First-principles data

amorphous SiO2 with a surface OH density of 4.1 nm⁻², intact adsorbed tricarbonyl(1,3-cyclohexadiene)ruthenium, adsorbed at an areal density of 0.69/nm² | r2SCAN on r2SCAN+rVV10 geometries (remark: one small patch, and a learned potential made the glass; the surface is metastable, as it has a lower form) | shift of the vacuum level by the adsorbate (relative to the adsorbate-free surface): -0.22 eV
hydroxylated α-Al2O3(0001), with 15.3 bridging OH per nm², adsorbed product of the step O-H* + Si(OEt)4 → O-Si(OEt)3* + EtOH, coverage 0.73 per nm² | r2SCAN on r2SCAN+rVV10 geometries (remark: the product may have lower forms) | shift of the vacuum level by the adsorbate (relative to the adsorbate-free surface): -0.27 eV
HfO2(-111) (monoclinic, hydroxylated, 2.3 terminal OH nm⁻² + 2.3 bridging OH nm⁻²), adsorbed product of the step O-Hf(NEtMe)3* → O-HfH(NEtMe)2* + MeN=CHMe (earlier: Hf(NEtMe)4 binds at O-H and loses NEtMe as HNEtMe), adsorbed at an areal density of 0.76/nm² | r2SCAN on r2SCAN+rVV10 geometries (remark: the product may have lower forms) | shift of the vacuum level by the adsorbate (relative to the adsorbate-free surface): -0.47 eV
clean Si(100)-p(2×2) surface with asymmetric dimers, reacted Si(OEt)4 (split into C6H15O3Si (on Si) and C2H5O (on Si)), adsorbed at an areal density of 0.85/nm² | r2SCAN on r2SCAN+rVV10 geometries (remark: other products may be lower) | shift of the vacuum level by the adsorbate (relative to the adsorbate-free surface): -1.52 eV